Formula; System; Method; Remark; Lower limit of log10 of the uptake rate on oxidised W over that on HfO2 (250 °C); Upper limit of log10 of the uptake rate on oxidised W over that on HfO2 (250 °C)
amorphous WO₃ surface (4.1 OH nm⁻²) representing the native oxide on W compared with the amorphous HfO₂ surface (6.7 OH nm⁻²); "initial uptake of MoO2Cl2 after the inhibitor acetylacetone (enol) (100 Pa; a layer with a one-molecule gap in each cell wherever it stays), precursor at 10 Pa"; transition-state theory on ωB97M-V//r²SCAN+rVV10 (no better than guessing on published processes); "r2SCAN+rVV10 missed its lab check on sticking probabilities; first steps on ideal surfaces, not a film's selectivity; one patch of a glass that a learned potential made; the limits are for a further step that takes 1 s or no time; this approach missed its lab check on selectivity; uptake on HfO2 is rough; uptake on oxidised W is rough"; -3.1; -1.9